Computed values

Crystal	Space group	System	Functional	Remark	Result
ZrPt2Ga	P63/mmc	-	HSE	-	average volume per atom 17.1 Å3/atom
Zr3Ti2NbN6	P3m1	-	HSEsol	-	density of states within about 0.4 eV of the Fermi energy 0.318 states/eV per atom
CNH6F	R3m	+0.5% isotropic strain within the (0001) plane	HSE06+D3	without LO-TO splitting	maximum zone-center phonon frequency (no LO-TO splitting) 3158 cm⁻¹
ZrPtSe2Te2	P3m1	-	LAK	-	density of states within about 0.2 eV of the Fermi energy 0.150 states/eV per atom
ordered CaMg0.5Zn1.5	R-3m	-	HSE	-	density of states within about 0.2 eV of the Fermi energy 0.482 states/eV per atom
Cs3LuBrCl5	P1	-	GGA-PBEsol	-	electron effective mass 0.42 mₑ
Ca2Ga3Al	Cm	-	PET-OMAD-S (machine-learned potential)	-	lowest optical phonon frequency at Γ (imaginary shown as negative) 90.64 cm⁻¹
Mg2AlSn	I4/mmm	-	HSE	-	density of states within about 0.2 eV of the Fermi energy 0.367 states/eV per atom; mean magnitude of the group velocity on the Fermi surface 13.58 10⁵ m/s; shear modulus (VRH average) 19.83 GPa; Hill-averaged Young's modulus 52.63 GPa; C11 69.79 GPa; C12 37.14 GPa
Zn3HgTe4	R3m	-	r²SCAN	-	density ρ 6.233 g cm⁻³; mean nearest-neighbour distance 2.667 Å; a-axis lattice constant 4.397 Å; cell parameter along the c axis 43.30 Å; mean Zn-site bond distance (CN = 4) 2.668 Å
BeGa2Te3Se	P1	-	LDA	doubtful: it includes the strain energy of another functional's geometry	formation energy -0.35 eV atom⁻¹
Au3VSSe3	R3m	-	GGA-PBEsol	without LO-TO splitting	maximum zone-center phonon frequency (no LO-TO splitting) 367 cm⁻¹
Y2ZrAs3	I4/mmm	-	HSE	without LO-TO splitting	maximum zone-center phonon frequency (no LO-TO splitting) 229 cm⁻¹